When a substrate-free Hf₀.₅Zr₀.₅O₂ film with a thickness of 8 cation layers, cut parallel to the (011) plane of the polar Pca21 crystal (2 H₂O adsorbed for every 37 Å² of each face, alternately stacked Hf and Zr planes, polar direction parallel to c) is calculated with one-shot HSE06 on r2SCAN+rVV10 orbitals and geometries (remark: the same calculation in r2SCAN+rVV10 missed its lab check; includes the effect of the field from its faces' net charge; it may have no barrier to the lower form; rough, as the bare film leaves this phase; only metastable), the ΔE_ads per H₂O vs. the bare slab (exothermic if negative) is -1.049 eV. When a substrate-free ZrO₂ film with a thickness of 8 cation layers, cut parallel to the (011) plane of the polar Pca21 crystal (38 Å² surface cell with 1 N on the positive face and 1 F on the negative, each in place of one O, polar along [001]) is calculated with PBEsol on r2SCAN+rVV10 geometries (remark: not checked against measurements; rough, as the bare film leaves this phase), the energy change from the bare film (per pair of charges put on the faces, taking up HF and NH3 and giving off H2O, negative if favorable) is 1.919 eV. When a substrate-free HfO₂ film with a thickness of 6 cation layers, cut parallel to the (001) plane of the polar Pca21 crystal (1 NH₃ added per 26 Å² cell on each of the two surfaces, polar c axis, (+) and (−) faces those of the as-cut slab) is calculated with one-shot HSE06 on r2SCAN+rVV10 orbitals and geometries (remark: not checked against measurements; the film left that phase as it relaxed, and what it became depends on the search; rough, as the bare film leaves this phase), the ΔE_ads per NH₃ vs. the bare slab (exothermic if negative) is -0.815 eV. When a free-standing TiO₂(100) thin film (rutile, P42/mnm, 6 cation layers) (2×2 supercell, 1 NH₃ adsorbed on each surface per 54 Å² cell) is calculated with r2SCAN+rVV10, the ΔE_ads per NH₃ vs. the bare slab (exothermic if negative) is -1.452 eV. When a free-standing wurtzite (P6_3mc) ZnO(0001) slab with 4 cation layers (cell: 2×2, cell area: 36 Å², adsorbates per cell: 2 × (F⁻ on positive face + H⁺ on negative face)) is calculated with r2SCAN on r2SCAN+rVV10 geometries (remark: not checked against measurements; rough, as the bare film leaves this phase), the formation energy per pair of surface charges from the clean film and HF (negative when energetically favoured) is -2.134 eV.